First-principles data

According to HISS, a thin film exposing the (11-20) face of scandium molybdenum carbide (ScMoC2) (thickness t ≈ 8 Å (ordered-cell indices), Lu substitution at the outermost Sc sites) (remark: doubtful) has a work function of 3.38 eV.
According to PBEsol, a (1 0 0) slab of tetragonal MoPd7 intermetallic (I4/mmm, tetragonal) (7.8 Å slab) has a density of states within about 0.2 eV of the Fermi level of 0.985 states/eV per atom.
At the EV93 level, the (110) surface of BaY2Ag3 (P4/mmm) (5.2 Å film) shows a calculated band gap of 0.00 eV.
At the PBEsol level, a (10-10) slab of hexagonal Mg3La3Pd2In intermetallic (P-62m, hexagonal) (13.0 Å slab) shows a density of states within about 0.2 eV of the Fermi level of 0.858 states/eV per atom.